Calculated properties

Task: estimate the DFT (PBEsol) result for BaSrAgBi (F-43m) (remark: without LO-TO splitting).
Answer: top optical phonon 100 cm⁻¹